When hexagonal Bi₁₈Cs₂N₁₈Zr₂₇ [P6̄m2] is calculated with DFT (r2SCAN) (remark: with spin-orbit coupling), the energy relative to competing phases is 93 meV/atom.
We ran DFT (r2SCAN) on monoclinic Ca₄O₉Ta₂ [P2₁/c] and found that its average volume per atom is 12.7 Å^3/atom.
We ran hybrid DFT (HSE06) on rhombohedral CCdN₂ [R3̄m] and found that its theoretical VBM–CBM gap is 3.63 eV.
When hexagonal Hf₃N₂Sb [P6₃/mmc] is calculated with DFT (r2SCAN), the average volume per atom is 14.9 Å^3/atom.
We ran DFT (r2SCAN) on ThCoC [P42/mmc] and found that its mass per unit volume is 10.10 g/cm^3, its energy relative to competing phases is 2 meV/atom, its cohesive energy Ec is 6.40 eV atom⁻¹ and its density of states at the Fermi energy is 0.43 per eV per atom.
When a neutral O vacancy in Ag2BiO4 [P2/m] (O-rich) is calculated with DFT (r2SCAN), the formation energy E_f is 0.54 eV.
When cubic Al₂Nb₃Ni₆ [Im3̄m] is calculated with a learned potential, on a structure that the potential relaxed and DFT didn't, the volume of the MLFF-optimized structure without DFT optimization is 13.00 Å^3/atom, the formation energy from a machine-learning potential on its own relaxed structure without DFT relaxation is -0.344 eV atom⁻¹ and the machine-learned force field energy above the hull of competing phases (MLFF-optimised geometry, not optimised by DFT) is 47 meV/atom.
When tetragonal Ca₂Pt₉Sc₈ [I4/mmm] is calculated with DFT (r2SCAN), the average volume per atom is 19.1 Å^3/atom.
We ran DFT (r2SCAN) on a (010)-oriented surface of monoclinic AlCaMgN₄P [Pc] and found that its ionization potential is 3.41 eV.
When monoclinic GaMoO₄ [C2/m] is calculated with DFT (r2SCAN), the average volume per atom is 12.4 Å^3/atom.
We ran DFT (LDA) on a (101̄4)-oriented surface of rhombohedral ReW₃Zr₂ [R3̄m] and found that its specific surface energy is 3.34 J/m².
We ran r2SCAN+rVV10 on CaLaAsTe [R3m] and found that its enthalpy of formation is -1.83 eV atom⁻¹.